Simulation summary

When an O atom (in CHO2; bonded to C, and to In of the surface; one of 2 alike) of reacted HCOOH (split into CHO2 (on In) and H (on O)) on bare bixbyite In2O3(111) (coverage 0.56 per nm²) is calculated with r2SCAN+rVV10 (remark: other products may be lower), the internuclear distance of the oxygen-carbon bond is 1.26 Å, the O–In bond length to the surface is 2.24 Å and the vertical position with respect to the top non-H surface atom prior to adsorption is 0.9 Å.